Simulation summary

harmonic transition-state theory on rev-vdW-DF2 predicts that the reaction Rh(hfac)(CO)2* → Rh(CO)2* + hfac* on Rh(211) precovered with 5.6 NH per nm² (1.78 nm² cell, hfac: hexafluoroacetylacetonate) (remark: this method missed its lab check on clean surfaces' barriers; a lower path may have been missed; may be too fast, as any rise to the separated fragments isn't counted; DFT didn't follow the whole path) has a log10 k_f(200 °C) in s⁻¹ of 5.3, a log10 k_f(300 °C) in s⁻¹ of 6.8, a log10 k_f(400 °C) in s⁻¹ of 7.9 and a log₁₀ of the reaction probability per gas-surface collision at 300 °C, without blocking by the layer of 0.0.

harmonic transition-state theory on rev-vdW-DF2 gives ligand elimination from Mo((CH3)3CN)2Cl2* to Mo((CH3)3CN)Cl2* + (CH3)3CN* on the Zn-covered (14.3 per nm²) (110) face of molybdenum (surface cell area 1.75 nm²) (remark: this method missed its lab check on clean surfaces' barriers; an adsorbed state may be short-lived; the barrier may be far too high, as the top wasn't joined to the reactant; no saddle, as the path falls straight to the products; may be too fast, as any rise to the separated fragments isn't counted) a log10 k_f(200 °C) in s⁻¹ of 0.1, a log10 k_f(300 °C) in s⁻¹ of 2.2 and a log10 k_f(400 °C) in s⁻¹ of 3.7.

harmonic transition-state theory on r2SCAN+rVV10//rev-vdW-DF2 predicts that the reaction Ru(acac)2(CO)2* → Ru(acac)2(CO)* + CO* on Ru(10-15) precovered with 5.9 NH per nm² (1.69 nm² cell, acac: acetylacetonate) (remark: the same calculation in rev-vdW-DF2 missed its lab check on clean surfaces' barriers; the layer rearranges into a higher form than its reference, and a lower one may exist; the search may have missed a lower arrangement of the layer; the barrier may be far too high, as the top wasn't joined to the reactant; no saddle, as the path falls straight to the products; may be too fast, as any rise to the separated fragments isn't counted) has a log10 k_f(200 °C) in s⁻¹ of 8.6, a log10 k_f(300 °C) in s⁻¹ of 9.1, a log10 k_f(400 °C) in s⁻¹ of 9.4 and a log₁₀ of the reaction probability per gas-surface collision at 300 °C, without blocking by the layer of 0.0.

harmonic transition-state theory on optB88-vdW//rev-vdW-DF2 predicts that the splitting of Ni(CH3)Cl* into NiCl* and CH3* on the Ni2Al3(10-11) surface with aluminum as the outermost layer (remark: the same calculation in rev-vdW-DF2 missed its lab check on barriers; the saddle has no imaginary mode on a rigid slab) has a log10 k_f(200 °C) in s⁻¹ of 10.1, a log10 k_f(300 °C) in s⁻¹ of 10.5, a log10 k_f(400 °C) in s⁻¹ of 10.8 and a base-10 logarithm of the per-site reverse rate constant in s⁻¹ at 300 °C and unit coverages of 6.7.

harmonic transition-state theory on r2SCAN+rVV10//rev-vdW-DF2 gives the reaction Ir(Me-amd)(CO)2* → Ir(CO)2* + Me-amd* on Ir(111) precovered with 5.6 NH per nm² (1.61 nm² cell, Me-amd: N,N'-dimethylacetamidinate) (remark: the same calculation in rev-vdW-DF2 missed its lab check on clean surfaces' barriers; the layer has a lower arrangement that the search missed; the layer rearranges into a higher form than its reference, and a lower one may exist; the search may have missed a lower arrangement of the layer; may be too fast, as any rise to the separated fragments isn't counted) a log10 k_f(200 °C) in s⁻¹ of 9.9, a log10 k_f(300 °C) in s⁻¹ of 10.6, a log10 k_f(400 °C) in s⁻¹ of 11.1 and a log₁₀ of the reaction probability per gas-surface collision at 300 °C, without blocking by the layer of 0.0.

harmonic transition-state theory on rev-vdW-DF2 gives CHCHC* → C2H2* + C* on Al-terminated NiAl(100) (remark: this method missed its lab check on barriers) a log10 k_f(200 °C) in s⁻¹ of 2.9, a log10 k_f(300 °C) in s⁻¹ of 4.6, a log10 k_f(400 °C) in s⁻¹ of 5.8 and a base-10 logarithm of the per-site reverse rate constant in s⁻¹ at 300 °C and unit coverages of -3.1.

harmonic transition-state theory on RPBE//rev-vdW-DF2 gives the surface reaction Si2H6(ads) → SiH3SiH2(ads) + H(ads) on Co/Si-terminated CoSi(100) with 13.7 Si adatoms per nm² (surface cell area 1.17 nm²) (remark: the reactant is unbound in this method, so this means little) a log10 k_f(200 °C) in s⁻¹ of 6.6, a log10 k_f(300 °C) in s⁻¹ of 7.5 and a log10 k_f(400 °C) in s⁻¹ of 8.1.

harmonic transition-state theory on rev-vdW-DF2 predicts that the reaction SiH3N(CH3)2* → N(CH3)2* + SiH3* on Ni/Si-terminated NiSi(111) precovered with 8.6 CO per nm² (surface cell area 1.16 nm²) (remark: this method missed its lab check on clean surfaces' barriers; the surface itself rearranges; the layer rearranges into a higher form than its reference, and a lower one may exist; only an estimate, as no saddle converged; may be too fast, as any rise to the separated fragments isn't counted) has a log10 k_f(200 °C) in s⁻¹ of -16.7, a log10 k_f(300 °C) in s⁻¹ of -12.1, a log10 k_f(400 °C) in s⁻¹ of -8.9 and a log₁₀ of the reaction probability per gas-surface collision at 300 °C, without blocking by the layer of -25.0.